Calculated properties

| Crystal | Symmetry | System | Theory | Remark | Result |
|---|---|---|---|---|---|
| reaction Ru(acac)3(g) + 9/2 H2(g) → Ru(s) + 3 CH3CCH(g) + 3 C2H2(g) + 6 H2O(g) | - | acac: acetylacetonate | rev-vdW-DF2 | this method missed its lab check, putting depositions too far uphill | reaction energy from total electronic energies 10.95 eV; reaction free energy at 200 °C with each gas at 1 bar 5.22 eV; reaction free energy at 300 °C with each gas at 1 bar 4.02 eV; reaction free energy at 400 °C with each gas at 1 bar 2.84 eV |
| 3C-SiC | F-43m | K on Si's site, charge +1, 2 unpaired electrons, no free-carrier scattering | PBEsol (partly with r²SCAN force constants) + T-matrix and Boltzmann transport | the same calculation in r2SCAN missed its lab check on dopants that give free carriers; the defect's scattering is probably a little low; leaves out scattering by the defect's spin or reorientation; may not be converged in the phonon mesh; rough, as it's largely extrapolated to long waves | κL at 300 K with 1 × 10²¹ defects/cm³ 54.4 W/m-K |
| am-InGaZnO4 | - | Ga atom (bonded to 4 O; 3.95 Å from the defect) at an O vacancy holding one H (charge +1; as H on metal; the missing O was bonded to 1 Ga and 2 Zn; nearest metals Zn at 1.9 Å, Zn at 2.1 Å, Ga at 2.1 Å, Zn at 2.8 Å and In at 3.3 Å) | HSE06 on r²SCAN geometries | such values missed their lab check; a learned potential made the glass; includes a lasting rearrangement of the glass | ⁷¹Ga quadrupole coupling constant (C_Q) -14.8 MHz |
| cubic Rh (rhodium metal) | Fm-3m | glide on (111) with slip vector 1/2[1-10] | DFT (r2SCAN) | - | magnitude of the slip vector 2.688 angstrom |
| surface-hydroxylated m-HfO2(-111) (2.3 OH_t and 2.3 OH_br per nm²) | - | Hf atom (bonded to 3 N and 5 C) of intact adsorbed HfCp(NMe2)3, adsorption density 0.76 nm⁻² | r²SCAN on r²SCAN+rVV10 geometries | - | Bader charge on Hf in the ground state 2.29 e; final-state Bader charge of Hf, including the core-hole charge 2.23 e; change in adsorbate Bader electron population from the ground state to the core-hole state (overestimates electron transfer) 0.11 |
| aqueous-phase [HfF(OH)3(H2O)3] | - | capped octahedral, singlet | B3LYP-D4/C-PCM with 12 explicit outer waters | - | mean bond length ⟨Hf–F⟩ 2.054 angstrom; average Hf–O(hydroxide) bond length 2.092 angstrom; mean Hf–O(H2O) bond length 2.308 angstrom; H-bond count with outer waters (solute as donor) 9; number of H-bonds accepted by the solute from the outer waters 7 |
| alpha-quartz silica | - | P(O), charge 0, spin 1/2, about C1 symmetry, nucleus: O with 2 Si at 1.61 to 1.62 Å, 3.01 Å from the atom with the most spin | r²SCAN on HSE06 geometries | in a test radical the isotropic part was over 25% off the all-electron value | ¹⁷O Fermi contact term -9.07 MHz; anisotropic ¹⁷O hyperfine coupling constant b (A∥ = a + 2b) -3.65 MHz |
| amorphous Si3N4 with 4.3 NH2 and 4.3 NH per nm² | - | reaction MoCl5 → MoCl5* (in which the surface's Si-N bond parts), 1.16 nm² cell | optB88-vdW//r²SCAN+rVV10 | r2SCAN+rVV10 missed its lab check on barriers; its edge-sharing tetrahedra may be unusually reactive; one patch of a glass that a learned potential made; the slab has a lower form | transition-state energy relative to the separated reactants -1.09 eV |
| the reaction Al(CH3)3* + RhCl3* → Al(CH3)3Cl* + RhCl2* on Al/Rh-terminated RhAl(110) | - | - | RPBE//rev-vdW-DF2 | close to its periodic image, so may depend on the cell's size; further bonds break past the saddle | activation barrier from reactants adsorbed at infinite separation 0.37 eV |
| gas-phase reaction SbMe2(SiMe3) → SbMe2 + SiMe3 | - | - | ωB97M-V//PBE0-D3(BJ) | - | bond dissociation enthalpy at 298 K 253.5 kJ/mol; Gibbs free energy of reaction at 298 K and 1 bar 204 kJ/mol; Gibbs free energy of reaction at 500 K and 1 bar 169 kJ/mol; Gibbs free energy of reaction at 700 K and 1 bar 134 kJ/mol |
| monoclinic HfZrO4 (HZO) | Pc | Al(Hf), polar orthorhombic phase, Hf and Zr in alternate (001) planes, charge 0, spin 1/2, about C1 symmetry, nucleus: O with 1 Hf at 2.02 Å and 2 Zr at 2.02 to 2.12 Å, 2.81 Å from the atom with the most spin | hybrid DFT (HSE06) | a lower, rearranged state exists | site-projected net spin of p character (PAW sphere) 0.013 electrons |
| tetragonal HfSiO4 (hafnium silicate) | I4_1/amd | N(O), charge +2, spin 1/2, about C1 symmetry, nucleus: N with 1 O at 1.41 Å, 1 Si at 1.84 Å and 1 Hf at 2.19 Å, part of the defect and with the most spin | hybrid DFT (HSE06) | a lower, rearranged state exists | principal component of A(¹⁴N) with the smallest absolute value -2.91 MHz; ¹⁴N HFC principal value Aii (second largest in magnitude) -4.20 MHz; principal ¹⁴N hyperfine coupling constant of largest magnitude 124 MHz; core polarisation term of the ¹⁴N isotropic HFCC -42.4 MHz |
| hexagonal Bi5 La3 Ti1 | P6_3/mcm | r²SCAN geometry | r²SCAN + spin-orbit coupling + Boltzmann transport with a constant mean free path | the same calculation in r2SCAN missed its lab check; without dispersion, so weakly bound layers or chains may lie too far apart; the mean Hall coefficient's sign depends on the scattering that is assumed; so anisotropic that a polycrystal's value can lie far from the mean | apparent Hall density at T = 295 K based on the magnitude of the average RH 1.24 ×10²² cm⁻³; μH(295 K) per nm of mean free path 1.21 cm²/(V s) |
| amorphous ternary oxide containing indium and gallium in a mole ratio of 3 to 1 | - | O atom (bonded to 1 In and 2 Ga; 2.84 Å from the defect) at an O vacancy holding one H (charge +1; as H on metal; the missing O was bonded to 3 In and 1 Ga; nearest metals Ga at 1.7 Å, In at 2.2 Å, In at 2.5 Å, Ga at 3.3 Å and In at 3.4 Å) | HSE06 on r²SCAN geometries | such values missed their lab check; a learned potential made the glass | ¹⁷O quadrupolar coupling constant C_Q 5.58 MHz |
| amorphous multicomponent oxide with In, Ga and Zn cations in a mole ratio of 2:1:1 | - | Zn atom (bonded to 4 O; 3.49 Å from the defect) at an O vacancy (charge 0; the missing O was bonded to 2 Ga and 1 Zn; nearest metals Zn at 1.5 Å, Ga at 1.6 Å, Ga at 2.3 Å, Ga at 2.5 Å and Ga at 3.4 Å) | DFT (r2SCAN) | such values missed their lab check; a learned potential made the glass; the sign means little, as η is near 1 | ⁶⁷Zn C_Q 5.8 MHz; asymmetry parameter η of the electric field gradient tensor 0.91 |
| uncovered (111) face of copper | - | C atom (bonded to 3 H and C) of intact adsorbed EtSH, adsorption density 1.14 nm⁻² | r²SCAN+rVV10 | - | shortest C–H bond 1.09 angstrom; C-H bond length (max) 1.10 angstrom; bond length d(C-C) 1.51 angstrom; z coordinate relative to the highest non-hydrogen atom of the slab without adsorbate 3.4 angstrom |
| decomposition of adsorbed CH3NC to adsorbed CH3N and adsorbed atomic carbon over the Si-terminated (021) surface of C49-phase TiSi2 (lattice constants a < c < b) | - | - | harmonic transition-state theory on r²SCAN+rVV10//rev-vdW-DF2 | the same calculation in rev-vdW-DF2 missed its lab check on barriers | log10(k1/s⁻¹), forward step, T = 200 °C 5.0; log10(k1/s⁻¹), forward step, T = 300 °C 6.5; log10(k1/s⁻¹), forward step, T = 400 °C 7.6; lg(k_rev/s⁻¹) at 300 °C, site-normalised, unit coverages -5.0 |
| amorphous ternary oxide containing indium and zinc in a mole ratio of 2 to 1 | - | Zn atom (bonded to 4 O; 2.42 Å from the defect) at interstitial H (charge +1; as a hydroxyl; nearest metals Zn at 2.4 Å, In at 2.7 Å, In at 2.7 Å, Zn at 2.8 Å and In at 2.9 Å) | DFT (r2SCAN) | not checked against measurements; a learned potential made the glass; includes a lasting rearrangement of the glass; without the cell's charged background, about 0.2 eV higher per unit of positive charge; with the core hole its sign may differ | initial-state contribution to the Zn 1s binding energy shift from the average over Zn atoms in the defect-free film 0.00 eV; initial-state Zn 1s core-level binding energy shift relative to the same atom in the defect-free structure -0.17 eV |
| Ta-doped InGaZnO4 (R3m, 6.25% of Ga sites, 7.7×10²⁰ cm⁻³) | - | gallium and zinc occupying different crystal layers, neutral dopant superlattice, r2SCAN cell parameters of the undoped host, SOC excluded | TASK on r²SCAN geometries | not checked against measurements | valence-band shift ΔEv relative to the undoped crystal, aligned at the host cores -0.045 eV; spectral weight retained by the valence band edge 91 %; VBM weight on Ta 0.1 %; ΔE_CBM (doped minus undoped, host cores aligned) -0.070 eV; Bloch spectral weight of the CB edge 99 %; fraction of the conduction band edge state on tantalum 0.8 % |
| an isolated pair of neutral Ru and Rh atoms | - | lowest electronic state found, head-on collision, by centre-of-mass energy | scalar-relativistic CCSD(T) | not checked against measurements; less sure, as one determinant describes the pair poorly | r_min at 1 eV 1.736 angstrom; r_min at 3 eV 1.663 angstrom |
| clean (110) facet of W | - | reaction [C5H7O2]* + WCl5 → Cl* + [C5H7O2]WCl4* at a full inhibitor layer of acetylacetone (enol) (bound by Hacac → C5H7O2* + ½ H2; 2.7 per nm²), cell footprint 1.48 nm², gas pressure set to 10 Pa | transition-state theory on rev-vdW-DF2//r²SCAN+rVV10 | not checked against measurements; from a constrained structure, not a true saddle; the top may be a constrained point on the way into the layer; with estimated vibrations | log10(k_−1/s⁻¹) for the reverse step at 400 °C 6.9 |
| clean (110) facet of Mo | - | Mo(CO)6 adsorbed on a full inhibitor layer of pyridine (bound by pyridine → C5H4N* + ½ H2; 4.6 per nm²), less one molecule per cell,, cell footprint 1.54 nm², gas pressure set to 10 Pa | transition-state theory on rev-vdW-DF2//r²SCAN+rVV10 | not checked against measurements; it binds more strongly between the inhibitors; with estimated vibrations | log10(θ) at adsorption-desorption equilibrium for the intact molecule, 250 °C, reactions ignored -10.0 |
| polar orthorhombic (Pca21) ZrO2 with Ce on 6.25% of the cation sites | - | (111) film, -1% biaxial strain, one Zr30Ce2O64 SQS | DFT (LDA) | not checked against measurements | direction-averaged clamped-strain static permittivity 25.5; static dielectric constant normal to the film at fixed strain 26.0; ε∞ (mean) 5.66; ε11^S (static, a = long axis) 21.7; static relative permittivity εr along the b axis at constant strain 27.0; static dielectric constant along the polar c axis at fixed strain 27.6 |
| gas-phase dissociation InMe(SiMe3) → In(SiMe3) + CH3 | - | - | PBE0-D3(BJ)//ωB97X-D3(BJ) | not checked against measurements | bond strength (BDE, 0 K) 1.45 eV |
| gaseous GaCpCl2 | - | name: dichloro(cyclopentadienyl)gallium | binary-encounter-Bethe (BEB) theory on Hartree-Fock orbitals with an ωB97M-V threshold | not checked against measurements | total ionisation cross section σ_ion for 70 eV electrons 18.9 Å²; total ionisation cross section σ_ion for 100 eV electrons 18.4 Å²; total ionisation cross section σ_ion for 200 eV electrons 14.7 Å²; total ionisation cross section σ_ion for 500 eV electrons 8.74 Å²; total ionisation cross section σ_ion for 1000 eV electrons 5.37 Å² |
| gaseous Hf(NMe2)3(OiPr) | - | name: tris(dimethylamido)(isopropoxo)hafnium | PBE0-D3(BJ)//ωB97X-D3(BJ) | not checked against measurements | vertical ionization energy 7.28 eV; adiabatic ionization energy 6.76 eV |
| bimolecular gas-phase exchange GeCl4 + SiH2I2 → GeCl3I + SiH2ClI | - | - | transition-state theory with Eckart tunneling on ωB97M-V//ωB97X-D3(BJ) | not checked against measurements | log₁₀[k∞(100 °C)/(cm³ molec⁻¹ s⁻¹)] -36.0; log₁₀[k∞(200 °C)/(cm³ molec⁻¹ s⁻¹)] -31.5; log₁₀[k∞(300 °C)/(cm³ molec⁻¹ s⁻¹)] -28.6; log₁₀[k∞(400 °C)/(cm³ molec⁻¹ s⁻¹)] -26.6 |
| Si2Cl6 adsorbed on hydroxylated wurtzite ZnO(10-10), with 3.0 terminal OH, 3.0 bridging OH and 3.0 H2O per nm² | - | coverage 0.75 per nm², intact | ωB97M-V//r²SCAN+rVV10 | not checked against measurements; at best metastable, as a reacted form is lower in r2SCAN+rVV10; a bond of the surface opens | adsorption energy E_ads (negative = exothermic) -1.39 eV |
| the product complex of the gas-phase reaction WF6 + Si(OSiH3)3 → WF5 + SiF(OSiH3)3 | - | doublet; second reactant: a molecular model of an E′ centre, which is a threefold Si with an unpaired electron; surface modeled: silica | PBE0-D3(BJ)//ωB97X-D3(BJ) (ωB97X-V for some structures) | not checked against measurements; strong spin-orbit coupling is left out | enthalpy relative to the separated reactants at 298 K -268.0 kJ/mol |
| ZrO2, polar orthorhombic phase (Pca21) | - | (111) growth plane, -1% biaxial strain | r²SCAN+rVV10 | - | average Bader charge per Zr atom 2.69 e; average Bader charge per O atom -1.34 e |
| 8-formula-unit SrTiO3 perovskite supercell with 1 Nb substituted for Ti and 1 N for O | - | lowest-energy configuration found, zero stress, space group P1, pseudocubic axes a ≤ b ≤ c, single-domain response at 0 K and constant strain | DFT-PBEsol | the same calculation in r2SCAN+rVV10 missed its lab check; seems to include a switch that may be irreversible; the cell is polar, so this may be a frozen ferroelectric's response; omits the quantum motion that keeps real SrTiO3 non-polar | relative permittivity εr in the a direction from the D–E chord between ±1 MV/cm 230; field-induced polarization along a at 1 MV/cm (stiffer sense) 11.33 μC/cm2; dielectric energy density under 1 MV/cm applied in the less polarizable sense along a 4.80 J/cm³; induced polarization along the a axis at 1 MV/cm for the softer field polarity 29.23 μC/cm2; ESD at 1 MV/cm along a (softer bias polarity) 3.20 J/cm³ |
| reaction CH3CH2CH3* → CH3CH2CH2* + H* on Ru/Si-terminated CsCl-type RuSi(110) | - | - | optB88-vdW//rev-vdW-DF2 | the same calculation in rev-vdW-DF2 missed its lab check | ETS − EIS, with the adsorbed reactant as initial state 1.16 eV; apparent activation energy relative to the gas-phase reactant 0.73 eV |